Simulation summary

Formula & Space group & System & Method & Remark & Result \\
\hline
Be2Zn3SSe4 & Imm2 & - & PET-OMat-S (machine-learned potential) & - & Debye temperature derived from elastic moduli 342.9 K \\
Al3BP3As & Pmm2 & silicon on the phosphorus site (next to 2 Al and 2 B), 1-in-12 replacement & HSE06 & - & calculated width of the largest electronic gap close to E_F 0.558 eV; calculated gap between the highest occupied and lowest unoccupied levels 0.558 eV; net spin magnetisation per cell 1 μB; max. atomic spin moment m_s 0.189 μB \\
CuAg3Co3Ir & P-4m2 & neutral vacancy on the cobalt sublattice (next to 4 Ag, 4 Co and 4 Cu), supercell of 32 atoms & PBEsol & - & DOS near E_F (about ±0.4 eV) 1.057 states/eV per atom; DOS spin polarization near E_F -62.55 %; net spin magnetisation per cell 22.8 μB; max. atomic spin moment m_s 1.857 μB \\
Cu2Au3Zr3 & P-62m & - & r2SCAN+D3(BJ)-ATM & - & volume per atom 18 A^3/atom \\
AlCu4 & P213 & lead on the aluminum site, 12.5% Pb doping & r2SCAN & - & length of lattice vector a 6.302 angstrom; average distance from the impurity site to the 12 nearest atoms 2.679 angstrom; lattice volume change on a per-atom basis 2.663 % \\
NiPt2Y3 & P21/m & (1 0 0) facet, 10.9 Å slab & r2SCAN+rVV10 & - & E_vac − E_F 3.1 eV \\
RhCuNb10 & C2/m & - & MACE-MPA-0 (machine-learned potential) & - & formation energy per atom -0.1 eV atom⁻¹ \\
ordered Zr0.5Ti1.5N & Amm2 & - & PBEsol & - & lowest Γ-point phonon frequency excluding acoustic modes (imaginary reported as negative) 73.08 cm⁻¹ \\
MgFeBi2O6 & R3 & Li substituting for Mg, 1 in 4 & HSE06 & - & net spin magnetisation per cell 9 μB; max. atomic spin moment m_s 2.749 μB \\
InSb-IV & Cmcm & sulfur on the antimony site (6-fold site), 1-in-12 replacement & r2SCAN-L & doubtful: it includes the strain energy of another functional's geometry & substitution energy -1.0 eV \\
Cu4AuHf & F-43m & neutral vacancy on the gold sublattice, 24-atom host supercell, chemical potentials taken from the elemental phases & r2SCAN+rVV10 & doubtful: it includes the strain energy of another functional's geometry & defect formation enthalpy ΔH_f 3.0 eV \\
In5Hf3 & Cmmm & - & PET-OMAD-S (machine-learned potential) & - & bulk elastic modulus 91 GPa \\